Computed values

PtAg3 [R-3m], (11-20) surface, 5.6 Å film
functional: HSE
work function: 4.21 eV

Cs2HfBr5I [I4mm]
functional: HSE
remark: doubtful
electron band mass: 1.50 m₀

Pb<sub>4</sub>SnSe<sub>4</sub>Te(010) surface [No. 8], film 6.5 angstroms in thickness
functional: r²SCAN
ionization potential (IP): 4.62 eV

Ba<sub>5</sub>Ga [No. 123]
functional: PET-MAD-S 1.6 (machine-learned potential)
elastic modulus C<sub>44</sub>: 7.88 GPa
Poisson's ratio (Hill): 0.215
longitudinal sound velocity v<sub>l</sub> (polycrystalline): 2.285 km s⁻¹
S-wave velocity of the polycrystalline material: 1.376 km s⁻¹
Debye temperature (elastic): 121.3 K

Ba<sub>4</sub>PoI<sub>4</sub> [No. 12], tellurium on the iodine site (5-fold site), 1-in-12 replacement
functional: HSE
remark: doubtful: it includes the strain energy of another functional's geometry
substitution energy E<sub>sub</sub>: -0.87 eV

SrTiSb2 [R-3m], (11-20) surface, 4.1 Å film
functional: HSEsol
remark: doubtful: this k-mesh is coarse for a metal
electron affinity: 3.21 eV

1T-HfTe2 [P-3m1], Se substituting for Te, 1 in 18
functional: r2SCAN+D3(BJ)
lattice parameter a: 3.961 angstrom
c: 6.754 angstrom
average bond length at the dopant site (3 nearest neighbors): 2.671 angstrom
volume change per atom: -0.743 %

Co2Au10InSn3 [Cm]
functional: HISS
calculated bandgap: 0.00 eV

spinel cadmium aluminate
functional: r²SCAN
atomic volume: 10.5 Å³/atom

Pb2CGe [R3m], (11-20) surface, 4.0 Å film
functional: PBEsol+D3(BJ)
electron affinity: 3.99 eV

TiNb3CN3 [R3m], (11-20) surface, 7.7 Å film
functional: r2SCAN+SOC
remark: doubtful: it includes the strain energy of another functional's geometry
surface energy σ: 2.64 J/m2

Ca<sub>2</sub>PdIn [No. 123]
functional: HSE
density of electronic states g(E) within roughly 0.2 eV on either side of the Fermi level: 0.382 states/eV per atom
average electron speed at the Fermi level: 8.145 10⁵ m/s

BaEuCu<sub>2</sub>Ga<sub>4</sub> [No. 38]
functional: MACE-MPA-0 (machine-learned potential)
formation energy from the elements: -0.36 eV/atom

Rh<sub>5</sub>GaS<sub>8</sub> [No. 22], neutral gallium antisite on the rhodium site (6-fold site), 28-site supercell, all Δμ = 0 relative to the elemental phases
functional: r²SCAN
formation energy: -0.51 eV

Cs2US4 [I4/mmm], Nb substituting for U, 1 in 5
functional: GGA-PBEsol
lattice parameter a: 5.107 angstrom
c: 17.10 angstrom
average bond length at the dopant site (6 nearest neighbors): 2.444 angstrom
volume change per atom: -2.079 %

ScZrRuCo(110) surface [No. 216], film 6.7 angstroms in thickness
functional: r2SCAN+rVV10
remark: doubtful
density of electronic states g(E) within roughly 0.2 eV on either side of the Fermi level: 0.975 states/eV per atom

Mo2S2SeTe [Cm], sheet, 2 layers
functional: rev-vdW-DF2
electron band mass: 0.59 m₀

WInO<sub>4</sub>(001) surface [No. 14], film 10.6 angstroms in thickness
functional: HSE
remark: doubtful: it includes the strain energy of another functional's geometry
surface energy σ: 0.16 J/m2

Pb<sub>4</sub>GeTe<sub>5</sub> [No. 79]
functional: GGA-PBEsol
lowest zone-center optical phonon frequency (negative if imaginary): 31.00 cm^-1

Rb<sub>2</sub>TeCl<sub>2</sub>Br<sub>4</sub>(101) surface [No. 87], film 12.2 angstroms in thickness
functional: GGA-PBEsol
ionization potential (IP): 6.07 eV

Cd<sub>5</sub>ZnS<sub>3</sub>Se<sub>3</sub> [No. 6], neutral cadmium-site vacancy (site 4 of 5), 24-site supercell, all Δμ = 0 relative to the elemental phases
functional: HSE
remark: doubtful: it includes the strain energy of another functional's geometry
formation energy: 4.71 eV

Sc<sub>6</sub>Cu<sub>2</sub>O [No. 14], neutral scandium-site vacancy (site 2 of 3), supercell size: 36 atoms
functional: HSE
calculated HOMO-LUMO gap: 0.000 eV

In6GaP7 [P1], Se substituting for P (site 2 of 4), 1 in 14
functional: GGA-PBEsol
remark: doubtful
substitution energy E<sub>sub</sub>: 0.17 eV

Sr3Mg2Au3Sn [Amm2]
functional: HSE03
remark: doubtful
density of electronic states g(E) within roughly 0.2 eV on either side of the Fermi level: 0.519 states/eV per atom

MoCoGa [F-43m], Ni substituting for Co, 1 in 8
functional: TM
calculated HOMO-LUMO gap: 0.000 eV

Nb<sub>2</sub>W<sub>2</sub>Mo(110) surface [No. 42], film 9.1 angstroms in thickness
functional: GGA-PBEsol
surface energy σ: 3.25 J/m2

BaH<sub>2</sub>TeO<sub>2</sub>F<sub>4</sub>(100) surface [No. 31], film 8.2 angstroms in thickness
functional: GGA-PBEsol
surface energy σ: 0.20 J/m2

MnFeSi2 [Fm-3m], Ni substituting for Mn, 1 in 8
functional: r²SCAN
substitution energy E<sub>sub</sub>: -0.88 eV

TiMo<sub>3</sub>Te<sub>8</sub> [No. 25], bismuth on the tellurium site (site 3 of 4), 1-in-16 replacement
functional: r²SCAN
remark: doubtful: it includes the strain energy of another functional's geometry
substitution energy E<sub>sub</sub>: 1.32 eV

YInI<sub>6</sub>, neutral yttrium antisite on the indium site in a sheet, supercell size: 32 atoms
functional: mTASK
ionization potential (IP): 7.07 eV

ordered Ba<sub>0.5</sub>Ca<sub>0.5</sub>TiO<sub>3</sub> [No. 25]
functional: HISS
electron band mass: 0.71 m₀

Cu8Al3 [C2/m], Pb substituting for Al (next to 1 Al and 11 Cu), 11.1% Pb
functional: r²SCAN
lattice parameter a: 8.420 angstrom
lattice constant b: 3.510 angstrom
c: 9.623 angstrom
average bond length at the dopant site (12 nearest neighbors): 2.721 angstrom
volume change per atom: 3.073 %